Computed values

r2SCAN meta-GGA run on Ag5Fe4 in I4/mmm, on the lattice of Fe4Pt5 finished: lowest optical phonon frequency at Γ (imaginary shown as negative) = 72.80 cm^-1
DFT-LDA run on CoMo in P4/mmm, -2% biaxial strain in the (001) plane finished: lowest optical phonon frequency at Γ (imaginary shown as negative) = 188.9 cm^-1
LC-ωPBE run on F6GeInLi in P312 finished: calculated minimum vertical band gap = 10.16 eV, GH = 10.39 GPa, E_VRH = 27.60 GPa, elastic tensor component C11 = 46.00 GPa, elastic tensor component C12 = 20.53 GPa, elastic tensor component C13 = 16.08 GPa
DFT (PBEsol) run on Ge2Si5Sn in Pmm2, -3.6% biaxial strain in the (100) plane (remark: without LO-TO splitting) finished: highest-frequency Γ mode without LO–TO splitting = 495 cm^-1
HSE06 hybrid DFT run on Cu3O6Sc2Y in C2/m finished: mean nearest-neighbour (NN) distance of scandium for a coordination number of 6 = 2.130 Å, mean nearest-neighbour (NN) distance of yttrium for a coordination number of 6 = 2.259 Å
DFT (PBEsol) run on IrCoSi2 in P21 finished: cell volume per atom = 12.0 Å³ per atom
LAK run on Cl2CsIn in R-3m, on the lattice of CsInBr2 finished: calculated minimum vertical band gap = 3.546 eV
r2SCAN meta-GGA run on Ca4Cu3AuGa2 in Cm, +2% biaxial strain in the (001) plane finished: lattice constant a = 7.084 Å, unit-cell parameter b = 9.148 Å, c-axis length = 6.918 Å, ρ = 5.244 g/cm3, average nearest-neighbor distance ⟨dNN⟩ = 2.744 Å, shortest bond length from Au to its first coordination sphere = 2.646 Å
rVV10 run on Cd5HgS6 in P1 finished: calculated band gap = 0.70 eV
HSE06 hybrid DFT run on BiGaF6 in R-3, +1% biaxial strain in the (11-20) plane, other dimensions held finished: calculated minimum vertical band gap = 6.690 eV, E(ε) − E(0) = 0.444 meV/atom, mean in-plane normal stress in the tension-positive convention = 0.500 GPa
optB88-vdW run on LaPtSb in F-43m finished: lowest optical phonon frequency at Γ (imaginary shown as negative) = 87.57 cm^-1
HSE12s run on Ba3P2Sb2SrZn2 in Pm finished: electron band mass = 0.54 mₑ